Computed values

compound; system; method; remark; result
the bcc Mo(110) / I4/mmm Al4Ca(100) junction; listed from the bottom up, matched at 21:3 surface cells, strained by up to 0.8%, each crystal's close-packed rows turned from the last one's by 9°; PBEsol + Landauer transport; "the same calculation in r2SCAN missed its lab check on sharp joins of pure metals; an idealized interface"; "resistance–area product (RA) 2.52 fΩ m²; mean electron reflectivity seen from the lower Mo 79.1 %; mean reflection probability, electrons incident from upper Al4Ca 47.8 %; Landauer G/A 0.2515 ×10¹⁵ S/m²"
Rh35Si65 in amorphous form; melt-quenched; LDA on PBEsol geometries; a learned potential made the glass; density of states at the Fermi energy N(EF) 0.32 states/(eV atom)
cubic rocksalt (B1) AlN with zinc and vanadium substituting 33.3% and 16.7% of the cations, respectively; stress-free, one quasi-random Al24Zn16V8N48 cell; r²SCAN+rVV10; this method missed its lab check; energy relative to the wurtzite-type (B4) structure 323.1 meV per formula unit
hydroxylated β-Ga2O3(010), with 5.8 terminal OH and 5.8 bridging OH per nm²; "surface Ga atom (bonded to 4 O; 1.6 Å below the surface's top heavy atom; one of 4 alike)"; r²SCAN+rVV10; -; "shortest Ga-O bond distance 1.80 angstrom; d_max(Ga–O) 1.89 angstrom"
bare NiAl(110); "surface Ni atom (bonded to 6 Al and 4 Ni, and to O of the adsorbate; 0.2 Å below the adsorbate-free surface's top heavy atom) beside reacted Cr(CO)6 (split into C5CrO5 (on Al and Ni) and CO (on Ni)), coverage 1.08 per nm²"; RPBE ΔSCF on r²SCAN+rVV10 geometries; "its lab check passed, but had no case like this; other products may be lower"; "Ni 2p3/2 binding energy (referenced to the Fermi level, calibrated to one measured line) 852.34 eV; nickel 2p3/2 core-electron binding energy shift (ΔCEBE) from the same level in the substrate -0.53 eV"
P substituting for Ru at the metastable form of the coincidence interface of RuAl(110) with O-terminated α-quartz SiO2(0001); one solute atom per 1.26 nm², matched at 10:6 surface cells, rotated by 0°, SiO2 strained by 1.1% and -1%; DFT (PBEsol); "the same calculation in r2SCAN missed its lab check; an idealized interface, with no sites tried inside the SiO2; the partner has distorted; the clean interface may be only metastable; the interface was relaxed in a higher electronic state; the conductor would break within itself first; the fracture surfaces are metastable; the bare oxygen-rich face may have a lower form"; change in ideal work of separation per segregant atom, Rice-Wang thermodynamic model, segregant on the RuAl fracture surface (negative if embrittling) -0.15 eV
electron-impact ion-pair formation of As⁺ and O⁻ from gas-phase AsO; -; CCSD(T)//ωB97X-D3(BJ); "not checked against measurements; an atom's spin-orbit lowering may be too small"; thermochemical threshold at 0 K 13.24 eV
aqueous reaction with reactants HF and GeH3(GeH3) and products GeH2F(GeH3) and H2; undissociated molecules at 1 mol/L in pure water, no explicit solvent; PBE0-D3(BJ)/SMD//B3LYP-D4; "checked against only a few measurements; the continuum hydrates HF too weakly"; G(products) − G(reactants) at 25 °C -21.7 kJ mol⁻¹
lanthanum-doped wurtzite AlN (33.3% of cation sites); (0001) film at +1% biaxial strain, one quasi-random Al32La16N48 cell; DFT (PBEsol); the same calculation in r2SCAN+rVV10 missed its lab check; electromechanical coupling coefficient k_t² 5.2 %
4H polytype of LaErO3; stress-free, space group P1; r²SCAN+rVV10; "not checked against measurements; the 4H hexagonal cell is probably only metastable; the 4H hexagonal cell is partly reconstructed; the 4H hexagonal cell's phonons weren't tested"; "min. lattice const. 5.846 angstrom; intermediate unit-cell length 6.121 angstrom; maximum lattice parameter 10.157 angstrom; V_cell/Z 75.73 Å^3; maximum displacement from an ideal lattice site 1.59 angstrom"
SiO2 (amorphous, Si-CH3 coverage 4.1 nm⁻²); etch step (*O)3Si(CH3) + H2O(g) → (*O)2Si(CH3)(OH) + *OH (H2O breaking the Si-O back bond), at the Si that starts bonded to O at 1.61, O at 1.64, O at 1.66 and C at 1.84 Å, whose 1.66 Å bond breaks, 1.45 nm² cell; RPBE//r²SCAN+rVV10; "not checked against measurements; may include the release of crowding strain; one patch of a glass that a learned potential made; one site of one small amorphous model"; energy change on forming the product from the separated reactants -1.06 eV
the gas-phase ion-pair formation e⁻ + BCl2(OiPr) → BCl2⁻ + OiPr⁺ (rearranged) + e⁻; -; PBE0-D3(BJ)//ωB97X-D3(BJ); not checked against measurements; thermochemical threshold at 0 K 10.16 eV